[BEEF-vdW] (101) tetragonal Ti1 V3 surface (space group #129), 8.7 Å thin film (remark: doubtful: it includes the strain energy of another functional's geometry): surface energy = 2.41 J/m²
[HISS] HfZr2Ti5N8 (space group R3m), O substituting for N (site 6 of 8), 4.17% O (remark: doubtful: the cells may differ in a second way, such as a distortion that only some of them made, so their differences needn't come from the stated change): density of states within about 0.4 eV of the Fermi level = 0.222 states/eV per atom
[r2SCAN] 6R-TaSe2 (space group R3m), Ca substituting for Ta (site 2 of 2), 1 in 8: density of states within about 0.4 eV of the Fermi level = 0.433 states/eV per atom
[AM05] L12 MnNi3, tungsten dopant on a manganese site, 1 of 8 replaced (remark: doubtful: it includes the strain energy of another functional's geometry): substitution energy = -0.33 eV
[r²SCAN+D3(BJ)] monoclinic ordered BiSbSe1.5Te1.5 (space group #12), neutral fluorine interstitial defect, 30-atom supercell, elemental reference states (remark: doubtful): formation energy = -2.07 eV
[CHGNet 0.3.0 (machine-learned potential)] (11-20) rhombohedral Ag1 Ru1 surface (space group #166), 6.8 Å thin film: surface energy = 1.07 J/m²
[HSE06] hexagonal O11 Sr1 Ta4 (space group #182), niobium dopant on a tantalum site (site 2 of 2), 1 of 8 replaced (remark: doubtful): substitution energy = 0.75 eV
[PBEsol] orthorhombic La2 Pd5 Pt7 Sb2 (space group #42): formation energy = -0.54 eV per atom
[HSE06] Fr3As (space group P63/mmc), (0001) surface, 22.7 Å film (remark: doubtful: it includes the strain energy of another functional's geometry): surface energy = 0.13 J/m²
[GW (G0W0@PBE)] (11-20) rhombohedral Au1 Br1 Ca2 O2 surface (space group #166), 5.7 Å thin film: calculated band gap = 4.25 eV
[r2SCAN] trigonal C1 N1 Zr2 (space group #156), neutral carbon vacancy (site 3 of 3), 36-atom supercell, elemental reference states: formation energy = 1.73 eV
[AM05] triclinic Cs2 O5 Se2 (space group #1), neutral cesium vacancy (7-fold site), 27-atom supercell, elemental reference states (remark: doubtful: it includes the strain energy of another functional's geometry): formation energy = 5.03 eV